Calculated properties

*CHCHCHCHCH + *O → *CHCHCCHCH + *OH on Ir(100) by optB88-vdW//rev-vdW-DF2 (remark: not checked against measurements) => reaction energy (each species adsorbed separately) -0.84 eV
reaction CH₂CC* → CHCC* + H* on Al-terminated D023-ZrAl₃(110) by r²SCAN+rVV10//rev-vdW-DF2 (remark: not checked against measurements) => reaction energy (each species adsorbed separately) 0.01 eV
reaction Ni(tmeda)* → Ni(CH3N(CH3)CH2CHN(CH3)CH3)* + H* on Al-terminated NiAl(100), tmeda: tetramethylethylenediamine by rev-vdW-DF2 (remark: this method puts whole depositions too far uphill) => reaction energy (each species adsorbed separately) -0.44 eV
transfer of CO from Rh(acac)(CO)₂* to the surface, forming Rh(acac)(CO)* and CO*, on Rh(100), acac: acetylacetonate by r²SCAN+rVV10//rev-vdW-DF2 (remark: this method puts whole depositions too far uphill) => reaction energy (each species adsorbed separately) -0.06 eV